Computed values

With mBEEF, we obtain for SrMgPd (#62) a density of states N(E) averaged over approximately E_F ± 0.4 eV of 0.423 states/eV per atom. With SCAN+rVV10, we obtain for a neutral Mn-on-Ta antisite defect (Mn_Ta) in TaVMn2Ir2Al2 (#115) (32-atom cell) (remark: doubtful: the run may have ended in a false, metastable or unconverged electronic or spin state) a density of states N(E) averaged over approximately E_F ± 0.4 eV of 0.391 states/eV per atom, a spin polarization near the Fermi level of -40.43 %, a total spin moment m_s of the cell of 7.969 μB and a largest atomic spin magnetic moment of 3.727 μB. Calculations on Sr2Pt4NiGe3 (#115) with BEEF-vdW yield a density of states N(E) averaged over approximately E_F ± 0.4 eV of 0.700 states/eV per atom. Calculations on La2Ni3Pd4 (#69) with HSE12s yield a density of states N(E) averaged over approximately E_F ± 0.4 eV of 0.440 states/eV per atom. With WC, we obtain for WRh3 (#194) a density of states N(E) averaged over approximately E_F ± 0.4 eV of 0.715 states/eV per atom. Calculations on Al substituting for Zn in Ti3Zn2O (P4132) (1 in 8) with r²SCAN yield a density of states N(E) averaged over approximately E_F ± 0.4 eV of 0.790 states/eV per atom. Calculations on MgGa12 (Im-3) with HISS yield a density of states N(E) averaged over approximately E_F ± 0.4 eV of 0.316 states/eV per atom. With GGA-PBEsol, we obtain for a Zn dopant on an Al site (Zn_Al) in Ni7Al (#225) (1 in 4) a density of states N(E) averaged over approximately E_F ± 0.4 eV of 1.285 states/eV per atom, a spin polarization near the Fermi level of -38.59 %, a total spin moment m_s of the cell of 11.06 μB and a largest atomic spin magnetic moment of 0.467 μB.